Calculated properties

With HSE06 hybrid DFT, we obtain for a Ge_i center in zinc-blende gallium(III) phosphide (space group F-43m) (lowest-energy structure on the migration pathway) (remark: a rival form or path lies close; not checked against measurements) a lowest eigenvalue of the elastic dipole tensor in charge state 0 (positive for lattice expansion) of 6.4 eV, an intermediate eigenvalue of the elastic dipole tensor in charge state 0 (positive for lattice expansion) of 12.8 eV and a highest principal component of the elastic dipole tensor, P_max (charge state 0, positive for expansion of the host) of 23.9 eV.